DFT results

[PET-OMAD-S (machine-learned potential)] ordered Ba0.5Sr0.5O (Pmma, no. 51): mixing enthalpy with respect to P63/mmc BaO and P63/mmc SrO = 44.92 meV/atom